crystal	functional	remark	energy required to break the bond at T = 0 K [eV]
reaction InBr2I(g) → InBr2(g) + I(g)	CCSD(T)//ωB97X-D3(BJ)	not checked against measurements	2.57